| Compound | Space group | Functional | Result |
|---|---|---|---|
| Ga₂Sb₂SeSTe₄ | Imm2, #44 | PBEsol | avg. distance from S to its 6 NNs 2.901 Å |
| Na₅InSe₂S₂ | P2₁, #4 | PBEsol | avg. distance from S to its 6 NNs 2.782 Å; avg. distance from Se to its 6 NNs 2.882 Å |
| Mg₃ZnS₃O | Amm2, #38 | PBEsol | avg. distance from S to its 6 NNs 2.598 Å |
| Pb₃CdSeSTe₂ | P1, #1 | r2SCAN | avg. distance from S to its 6 NNs 3.020 Å |
| Sn₃Ge₃Se₃TeS₂ | Amm2, #38 | PBEsol | avg. distance from S to its 6 NNs 2.873 Å |
| Na₅InS₄ | P2₁/m, #11 | PBEsol | avg. distance from S to its 6 NNs 2.777 Å |